| formula | symmetry | theory | average volume per atom [Å^3/atom] |
|---|---|---|---|
| Sr3PbS | Pm-3m | r2SCAN | 36 |